Calculated properties

The zirconium–silicon complex (Zr_{Hf}–Si_{Hf}) in monoclinic HfO2 (charge -1, spin 1/2, about C1 symmetry) was studied in HSE06, where its integrated spin density summed over all Hf sites equals 0.04 electrons, its integrated spin density summed over all O sites equals 0.35 electrons, its integrated spin density summed over all Si sites equals 0.61 electrons and its integrated spin density summed over all Zr sites equals 0.01 electrons.